DFT results

[CCSD(T)//ωB97X-D3(BJ)] gaseous Mo(CO)(N2), name: carbonyl(dinitrogen)molybdenum (remark: not checked against measurements; a ground state's spin is unsure; spin-contaminated): E(neutral) − E(anion) with both at the neutral equilibrium geometry = 0.81 eV
[ωB97M-V//ωB97X-D3(BJ)] gaseous Rh(CO)(NH3), name: ammine(carbonyl)rhodium (remark: not checked against measurements; unsure, as CCSD(T) disagrees): E(neutral) − E(anion) with both at the neutral equilibrium geometry = 0.37 eV, electron affinity E(optimized neutral) − E(optimized anion) = 0.50 eV, VDE of the anion = 0.64 eV